| crystal | symmetry | method | remark | energy relative to the composition-weighted average of Mn4Pd3Ni and Fe4Pd3Ni in their I4/mmm forms [meV atom⁻¹] |
|---|---|---|---|---|
| Mn2Fe2Pd3Ni | #22 | DFT-r2SCAN | doubtful: the cell and its end members may not have kept one structure | 53.43 |